Calculated properties

Within r²SCAN-D4/SMD//B3LYP-D4, the aqueous SiH(SiH3)2–Cl + H2O reaction (Si–Cl cleavage, cluster model of Si following a halogen etch) (3 further explicit waters, in pure water, associative path) (remark: this method missed its lab check) is found to have a Gibbs energy change ΔG for forming the prereaction complex from the separated reactants at 25 °C of 22.3 kJ mol⁻¹, a ΔG of the adduct intermediate with respect to the separate reactants at 25 °C of 18.5 kJ mol⁻¹, a free-energy change from the separated reactants to the second transition state (Si–Cl bond scission accompanied by hydrogen transfer) at 25 °C of 17.4 kJ mol⁻¹ and a Gibbs free energy change from the separated reactants to the product complex at 25 °C of -1.0 kJ mol⁻¹.
Within ωB97M-V/C-PCM//B3LYP-D4, the aqueous cleavage of the Si-O bond of Si(OH)2F-OSi(OH)3 (a cluster model of SiO2) by water (helped by H3PO4) (3 further explicit waters, etchant at 1 mol/L, associative path) (remark: this method missed its lab check) is found to have a Gibbs energy change ΔG for forming the prereaction complex from the separated reactants at 25 °C of 28.4 kJ mol⁻¹, an activation free energy from the separated reactants to the first transition state (Si–O bond formation) at 25 °C of 53.8 kJ mol⁻¹, a Gibbs free energy of the first intermediate (adduct) relative to the separated reactants at 25 °C of 47.6 kJ mol⁻¹, a Gibbs free energy of the second intermediate (adduct) relative to the separated reactants at 25 °C of 47.0 kJ mol⁻¹ and a Gibbs free energy change from the separated reactants to the product complex at 25 °C of 22.9 kJ mol⁻¹.
aqueous Ge-Si scission with HF as the etching species (GeH3-SiH3 cluster for SiGe) (3 further explicit waters, etchant at 1 mol/L, direct path with no adduct) was studied in ωB97M-V/SMD//B3LYP-D4 (remark: this method missed its lab check), where its Gibbs energy change ΔG for forming the prereaction complex from the separated reactants at 25 °C equals 26.4 kJ mol⁻¹, its relative free energy of the TS (Ge-F formation, Ge-Si cleavage and H transfer, separated reactants = 0, 25 °C) equals 169.6 kJ mol⁻¹ and its Gibbs free energy change from the separated reactants to the product complex at 25 °C equals 10.7 kJ mol⁻¹.
Within LC-ωPBE-D3(BJ)/SMD//B3LYP-D4, H3PO4-promoted Si–N hydrolysis of the silicon nitride model cluster Si(NHSiH3)(OH)2-NHSiH3 in water (3 further explicit waters, etchant at 1 mol/L, associative path) (remark: this method missed its lab check) is found to have a Gibbs energy change ΔG for forming the prereaction complex from the separated reactants at 25 °C of 20.1 kJ mol⁻¹, an activation free energy from the separated reactants to the first transition state (Si–O bond formation) at 25 °C of 50.4 kJ mol⁻¹, a Gibbs free energy of the first intermediate (adduct) relative to the separated reactants at 25 °C of 32.8 kJ mol⁻¹, a Gibbs free energy of the second intermediate (adduct) relative to the separated reactants at 25 °C of 26.7 kJ mol⁻¹, a ΔG(TS3, H transfer) vs. separated reactants at 25 °C of 30.7 kJ mol⁻¹ and an Int3 adduct free energy vs. free reactants (25 °C) of 3.2 kJ mol⁻¹.
Within PBE0-D3(BJ)/SMD//B3LYP-D4, the acid hydrolysis of the Si–C bond in Si(OH)3-CH2SiH3 (a cluster model of SiC or SiCO) by H3O⁺ in aqueous solution (3 further explicit waters, etchant at 1 mol/L, dissociative path) (remark: this method missed its lab check; probably too high, as the hydronium must stay beside the bond) is found to have a Gibbs energy change ΔG for forming the prereaction complex from the separated reactants at 25 °C of 20.9 kJ mol⁻¹, a free energy of TS1 (H transfer) relative to isolated reactants at 25 °C of 153.4 kJ mol⁻¹, a ΔG for forming the first intermediate from the separated reactants at 25 °C, prior to bond cleavage of 136.0 kJ mol⁻¹, a Gibbs free energy of TS2 (Si–C bond cleavage with H transfer) relative to the separated reactants at 25 °C of 143.2 kJ mol⁻¹, a relative Gibbs free energy of intermediate 2 at 25 °C (bond broken and not replaced, separated reactants = 0) of 127.0 kJ mol⁻¹ and a Gibbs energy of the third intermediate relative to the separated reactants (with the bond broken and nothing in its place, 25 °C) of 111.0 kJ/mol.
Within PBE0-D3(BJ)/SMD//B3LYP-D4, the aqueous oxidation of the Si-H bond of Si(SiH3)3-H (a cluster model of silicon) by peracetic acid (3 further explicit waters, etchant at 1 mol/L, one-step oxidation) (remark: this method missed its lab check) is found to have a Gibbs energy change ΔG for forming the prereaction complex from the separated reactants at 25 °C of 22.2 kJ mol⁻¹, a transition-state free energy at 25 °C referenced to infinitely separated reactants (Si–O and H–O bonds formed, Si–H and O–O bonds broken, 2 H transferred) of 113.6 kJ mol⁻¹ and a Gibbs free energy change from the separated reactants to the product complex at 25 °C of -380.0 kJ mol⁻¹.
Within r²SCAN-D4/SMD//B3LYP-D4, the aqueous cleavage of the Ga-P bond of GaCl2(H2O)-PH2 (a cluster model of GaP) by HBr (3 further explicit waters, etchant at 1 mol/L, its parts already together, a path on which the metal first binds the new group) (remark: this method missed its lab check; includes the metal's uptake of water; the metal may hold too few waters) is found to have a Gibbs energy change ΔG for forming the prereaction complex from the separated reactants at 25 °C of 10.2 kJ mol⁻¹, a free energy of TS1 (H transfer) relative to isolated reactants at 25 °C of 26.2 kJ mol⁻¹, a Gibbs energy of the first intermediate relative to the separated reactants (with the bond whole and no new group other than water on the metal, 25 °C) of 5.0 kJ/mol, a Gibbs energy of the Ga–Br bond-forming transition state (TS2) at 25 °C measured from the reactants at infinite separation of 15.5 kJ mol⁻¹, a G_rel of intermediate 2 after coordination of a new non-water ligand to the metal and before bond cleavage (25 °C, reference: separated reactants) of -7.4 kJ mol⁻¹ and a Gibbs free energy change from the separated reactants to the product complex at 25 °C of -23.5 kJ mol⁻¹.
Within LC-ωPBE-D3(BJ)/SMD//B3LYP-D4, the aqueous cleavage of the Sn-O bond of Sn(OH)3-OZn(OH)(H2O)2 (a cluster model of an oxide of In, Ga, Zn or Sn, such as IGZO or ITO) by F⁻ (3 further explicit waters, etchant at 1 mol/L, a path on which the metal first binds the new group) (remark: this method missed its lab check; includes the metal's uptake of water; the metal may hold too few waters; forms with a further bridge, which can be much lower, were left out) is found to have a Gibbs energy change ΔG for forming the prereaction complex from the separated reactants at 25 °C of -80.2 kJ mol⁻¹, an activation free energy from the separated reactants to the first transition state (Sn–F bond formation) at 25 °C of -40.0 kJ mol⁻¹, an intermediate free energy referenced to the free reactants (bond not yet broken, entering group other than water bonded to the metal, 25 °C) of -92.6 kJ mol⁻¹, a free energy of the second transition state (Sn–O bond breaking) relative to the isolated reactants at 25 °C of -38.0 kJ mol⁻¹ and a Gibbs free energy change from the separated reactants to the product complex at 25 °C of -79.7 kJ mol⁻¹.
aqueous Ti-O scission with NH3 as the etching species (Ti(OH)3-OTi(OH)3 cluster for TiO2) (3 further explicit waters, etchant at 1 mol/L, a path on which the metal first binds the new group) was studied in ωB97M-V/SMD//B3LYP-D4 (remark: this method missed its lab check; includes the metal's uptake of water; the metal may hold too few waters; forms with a further bridge, which can be much lower, were left out), where its Gibbs energy change ΔG for forming the prereaction complex from the separated reactants at 25 °C equals -9.0 kJ mol⁻¹, its activation free energy from the separated reactants to the first transition state (Ti–N bond formation) at 25 °C equals 31.6 kJ mol⁻¹, its relative free energy ΔG of IM1 at 25 °C (bond still intact, new ligand other than water at the metal centre, separated reactants taken as zero) equals 0.8 kJ mol⁻¹, its Gibbs free energy of the second transition state (H transfer) relative to the separated reactants at 25 °C equals 40.8 kJ mol⁻¹, its G_rel of intermediate 2 after coordination of a new non-water ligand to the metal and before bond cleavage (25 °C, reference: separated reactants) equals 24.2 kJ mol⁻¹ and its Gibbs free energy of TS3 (Ti-O bond cleavage) relative to the separated reactants at 25 °C equals 44.7 kJ mol⁻¹.
Within LC-ωPBE-D3(BJ)/SMD//B3LYP-D4, the aqueous cleavage of the Si-O bond of Si(OH)3-OB(OH)2 (a cluster model of borosilicate glass) by H3PO4 (3 further explicit waters, etchant at 1 mol/L, associative path) (remark: this method missed its lab check) is found to have a Gibbs energy change ΔG for forming the prereaction complex from the separated reactants at 25 °C of 7.5 kJ mol⁻¹, an activation free energy from the separated reactants to the first transition state (Si–O bond formation) at 25 °C of 46.4 kJ mol⁻¹, a ΔG of the adduct intermediate with respect to the separate reactants at 25 °C of 38.5 kJ mol⁻¹, a free-energy change from the separated reactants to the second transition state (Si–O bond scission accompanied by hydrogen transfer) at 25 °C of 59.6 kJ mol⁻¹ and a Gibbs free energy change from the separated reactants to the product complex at 25 °C of 19.1 kJ mol⁻¹.
Within ωB97M-V/C-PCM//B3LYP-D4, the aqueous cleavage of the Ga-O bond of Ga(OH)2(H2O)-OGa(OH)2(H2O) (a cluster model of Ga2O3) by Cl⁻ (3 further explicit waters, etchant at 1 mol/L, a path on which the metal first binds the new group) (remark: this method missed its lab check; includes the metal's uptake of water; the metal may hold too few waters; forms with a further bridge, which can be much lower, were left out) is found to have a Gibbs energy change ΔG for forming the prereaction complex from the separated reactants at 25 °C of -14.4 kJ mol⁻¹, a G_rel of the Ga–Cl bond-forming, H-transfer transition state TS1 (25 °C, zero at separated reactants) of -4.4 kJ mol⁻¹, an intermediate free energy referenced to the free reactants (bond not yet broken, entering group other than water bonded to the metal, 25 °C) of -21.2 kJ mol⁻¹, a free energy of the second transition state (Ga–O bond breaking) relative to the isolated reactants at 25 °C of -2.0 kJ mol⁻¹ and a Gibbs free energy change from the separated reactants to the product complex at 25 °C of -3.5 kJ mol⁻¹.
Within ωB97M-V/C-PCM//B3LYP-D4, the wet chemical oxidation of the Ge-Si bond in SiGe (cluster model GeH(GeH3)2-SiH3) by HO2⁻ in water (3 further explicit waters, etchant at 1 mol/L, multistep oxidation) (remark: this method missed its lab check) is found to have a Gibbs energy change ΔG for forming the prereaction complex from the separated reactants at 25 °C of 30.5 kJ mol⁻¹, an activation free energy from the separated reactants to the first transition state (Si–O bond formation) at 25 °C of 29.9 kJ mol⁻¹, a ΔG for forming the first intermediate from the separated reactants at 25 °C, prior to bond cleavage of 16.1 kJ mol⁻¹, a relative Gibbs free energy of intermediate 2 at 25 °C (bond broken and not replaced, separated reactants = 0) of -5.4 kJ mol⁻¹, a Gibbs energy of the third transition state relative to the separated reactants (Ge-O forms and O-O breaks, 25 °C) of 31.3 kJ/mol and a Gibbs free energy change from the separated reactants to the product complex at 25 °C of -406.1 kJ mol⁻¹.
Within ωB97M-V/SMD//B3LYP-D4, F⁻ attack on a Si(OSiH3)3-OH cluster representing SiO2 with Si–O bond rupture in aqueous medium (3 further explicit waters, etchant at 1 mol/L, associative path) (remark: this method missed its lab check) is found to have a Gibbs energy change ΔG for forming the prereaction complex from the separated reactants at 25 °C of 21.7 kJ mol⁻¹, an activation free energy from the separated reactants to the first transition state (Si–F bond formation) at 25 °C of 43.0 kJ mol⁻¹, a ΔG of the adduct intermediate with respect to the separate reactants at 25 °C of 26.1 kJ mol⁻¹, a free-energy change from the separated reactants to the second transition state (Si–O bond scission accompanied by hydrogen transfer) at 25 °C of 90.3 kJ mol⁻¹ and a Gibbs free energy change from the separated reactants to the product complex at 25 °C of 22.7 kJ mol⁻¹.
the breaking of the Ge-H bond by aqueous OH⁻ in germanium modeled as the cluster GeH(GeH3)2-H (4 further explicit waters, etchant at 1 mol/L, direct path with no adduct) was studied in ωB97M-V/C-PCM//B3LYP-D4 (remark: this method missed its lab check), where its Gibbs energy change ΔG for forming the prereaction complex from the separated reactants at 25 °C equals 40.7 kJ mol⁻¹, its relative free energy of the post-cleavage intermediate carrying a new group on its center (25 °C, sum of isolated reactants set to zero) equals 120.4 kJ mol⁻¹, its Gibbs free energy of the second transition state (H transfer) relative to the separated reactants at 25 °C equals 126.6 kJ mol⁻¹ and its Gibbs free energy change from the separated reactants to the product complex at 25 °C equals 24.7 kJ mol⁻¹.
aqueous Ga-N scission with H2SO4 as the etching species (Ga(OH)2(H2O)-NHGa(OH)2(H2O) cluster for GaN) (3 further explicit waters, etchant at 1 mol/L, its parts already together, a path on which the metal first binds the new group) was studied in LC-ωPBE-D3(BJ)/SMD//B3LYP-D4 (remark: this method missed its lab check; includes the metal's uptake of water; the metal may hold too few waters; forms with a further bridge, which can be much lower, were left out), where its Gibbs energy change ΔG for forming the prereaction complex from the separated reactants at 25 °C equals -40.4 kJ mol⁻¹, its intermediate free energy referenced to the free reactants (bond not yet broken, entering group other than water bonded to the metal, 25 °C) equals -64.5 kJ mol⁻¹, its free energy of the second transition state (Ga–N bond breaking) relative to the isolated reactants at 25 °C equals 3.6 kJ mol⁻¹ and its Gibbs free energy change from the separated reactants to the product complex at 25 °C equals -64.4 kJ mol⁻¹.
Within ωB97M-V/SMD//B3LYP-D4, the aqueous cleavage of the Si-O bond of SiH3-OH by HF2⁻ (3 further explicit waters, etchant at 1 mol/L, associative path) (remark: this method missed its lab check) is found to have a Gibbs energy change ΔG for forming the prereaction complex from the separated reactants at 25 °C of 16.9 kJ mol⁻¹, a G(TS1) − ΣG(isolated reactants) at 25 °C (Si–F bond formation and 2 H transfers) of 57.3 kJ mol⁻¹, a Gibbs free energy of the first intermediate (adduct) relative to the separated reactants at 25 °C of 27.7 kJ mol⁻¹, a Gibbs energy ΔG at 25 °C of transition state 2 (2 hydrogen transfers) referenced to infinitely separated reactants of 36.1 kJ mol⁻¹, a Gibbs free energy of the second intermediate (adduct) relative to the separated reactants at 25 °C of 12.3 kJ mol⁻¹ and a Gibbs free energy change from the separated reactants to the product complex at 25 °C of -11.8 kJ mol⁻¹.